Simulation summary

When tetragonal Zr2CuAs4 (P-4m2) is calculated with SG4, the density of states within about 0.4 eV of the Fermi level is 0.275 states/eV per atom.